- In2AsP3O12 (space group P6_3): r2SCAN energy of formation -2.15 eV per atom
- NbNaN2 (space group P2_1/c): r2SCAN volume 12.3 Å³ per atom
- Ag3Tl7 (space group P63mc): r2SCAN density 11.15 g/cm³, energy above competing phases 85 meV/atom, cohesive energy 2.23 eV/atom, states at Fermi level 0.41 per eV per atom
- MnHgCl4 (space group R-3m): r2SCAN+U+rVV10 energy of formation -1.18 eV per atom